First-principles data

Within RPBE//rev-vdW-DF2, Zn(C₂H₅)Cl* → ZnCl* + C₂H₅* on Ir(111) (remark: this method puts whole depositions too far uphill; a bond is so stretched that an adsorbate may be little more than its pieces) is found to have an energy of reaction with all species adsorbed separately of -0.62 eV.